* NaCd2InS4 (Cm): HSE magnetic moment 0.0 μB per atom
* Y₅Ge₄ (Cmce): r²SCAN magnetic moment 0.0 μB per atom